Simulation summary

Within HSE, PbSi5Ge6 (C2) is found to have a calculated energy gap of 0.93 eV.
tetragonal SnSc2BaO6 (P4/mmm) (constrained to the BaAl2SnO6 lattice) was studied in GGA-PBEsol, where its calculated energy gap equals 0.00 eV.
A sheet of TiTaS2Te2 (on the lattice of HfTaS2Te2) was studied in PBEsol+SOC, where its calculated energy gap equals 0.00 eV.
GeSc2SeTe3 (Imm2) was studied in r²SCAN, where its calculated energy gap equals 0.42 eV.